Calculated properties

crystal  space group  case  method  remark  a_iso(⁷Li) [MHz]  lithium-7 axial hyperfine parameter (A∥ − a_iso)/2 [MHz]  ⁷Li quadrupole coupling constant (QCC) [MHz]  spin-up minus spin-down electron count in the atom's Voronoi cell [electrons]
m-ZrO2  -  Li_Zr defect, charge -2, spin 1/2, about C1 symmetry, nucleus: Li with 5 O at 1.93 to 2.29 Å, part of the defect, 2.18 Å from the atom with the most spin  DD-PBE0 on HSE06 geometries  this charge is never the stable one  -1.70  2.15  -0.08  -0.003
β-Ga2O3  C2/m, #12  F_O–Li_Ga complex, charge +2, spin 3/2, on the Ga site with 4 O at a mean 1.84 Å and the O site with 4 Ga at a mean 2.01 Å, about Cs symmetry, nucleus: Li with 1 F at 1.79 Å and 3 O at 1.88 to 1.89 Å, part of the defect, 1.88 Å from the atom with the most spin  r2SCAN on HSE06 geometries  the ground state is unsure  -3.45  -0.77  -0.07  -0.009
ZnO  -  Li_Zn–S_O complex, charge 0, spin 1/2, about Cs symmetry, nucleus: Li with 3 O at 1.87 to 1.88 Å and 1 S at 2.43 Å, part of the defect, 2.43 Å from the atom with the most spin  r2SCAN on HSE06 geometries  this charge is never the stable one  -3.54  1.14  -0.34  0.016
AlN  -  Li_Al–Sc_Al complex, charge 0, spin 1, about Cs symmetry, nucleus: Li with 4 N at 1.91 to 2.16 Å, part of the defect, 2.15 Å from the atom with the most spin  PBEsol on HSE06 geometries  -  -5.83  -0.96  0.25  0.059